Simulation summary

At the r2SCAN+D3(BJ) level, tetragonal CaInN (space group P4/nmm) shows an E_form of -0.75 eV per atom. At the r2SCAN meta-GGA level, Ag substituting for Cu in CuInSi2O6 (space group R3) (1 in 4) shows a unit cell dimension a of 4.813 Å, a c lattice constant of 14.82 Å, an average of the 3 shortest interatomic distances from the doping site of 2.207 Å and a relative variation of the volume per atom of 1.429 %. According to PET-MAD-S 1.6 (machine-learned potential), tetragonal CsKMg2Sb2 (space group P4mm) has a shear modulus (VRH average) of 13.05 GPa, a VRH Young's modulus of 31.78 GPa, a C11 of 48.96 GPa, a C12 of 4.53 GPa, a C13 of 11.43 GPa and a C33 of 23.03 GPa. According to DFT-LDA, Sn-site Cd in cubic Cu4ZnSn (space group F-43m) (on 1 of 4 sublattice sites) has an electronic density of states near the Fermi level (within about 0.4 eV) of 0.356 states/eV per atom. At the DFT-LDA level, a (100)-oriented surface of tetragonal CeAgAs2 (space group P4/nmm) (slab thickness = 6.1 Å) shows a work function φ of 4.15 eV. At the r2SCAN meta-GGA level, a neutral Cu-site vacancy (site 2 of 4) in trigonal AgCu8In3 (space group P3m1) (supercell of 36 atoms) shows a mean outward relaxation of the nearest neighbours around the defect of -0.059 Å and a maximum host-atom displacement of 0.071 Å. At the PET-OMat-S (machine-learned potential) level, YScRuAg (space group P4mm) shows a K_0 of 84 GPa. At the rVV10 level, monoclinic Ga2Te5 (digallium pentatelluride) (space group C2/m) shows a lowest Γ-point phonon frequency excluding acoustic modes (imaginary reported as negative) of 40.82 cm^-1. At the r2SCAN meta-GGA level, a neutral Zn-on-Al antisite (site 2 of 3) in Ba2Ag3ZnAl4 (space group P-4m2) (40-atom cell) shows an electronic density of states near the Fermi level (within about 0.4 eV) of 0.583 states/eV per atom. At the HSE06 hybrid DFT level, the (010) surface of Ta3MoAs3P (space group Cm) (8.4 Å film) shows an electronic density of states near the Fermi level (within about 0.2 eV) of 0.332 states/eV per atom. According to r2SCAN+SOC, rhombohedral Sc2Pd4ZnIn (space group R-3m) has an electronic density of states near the Fermi level (within about 0.4 eV) of 0.508 states/eV per atom. At the r2SCAN+SOC level, a (11-20)-oriented surface of trigonal YPd2ZnGa2 (space group P-3m1) (slab thickness = 8.5 Å) (remark: doubtful) shows an electronic density of states near the Fermi level (within about 0.2 eV) of 0.446 states/eV per atom.